DFT results

tetragonal PtCoSi2 (P4/mmm, #123) / DFT-r2SCAN / calculated band-gap energy: 0.00 eV